First-principles data

H2O2 on Ir(111) with 2.9 preadsorbed PF3 per nm², periodic surface cell of 1.03 square nanometres | rev-vdW-DF2 | nearest-neighbour O_ads–Ir_surf distance: 2.24 angstrom | largest O-H bond length inside the adsorbate: 1.00 angstrom | O–O bond length in the adsorbate: 1.48 angstrom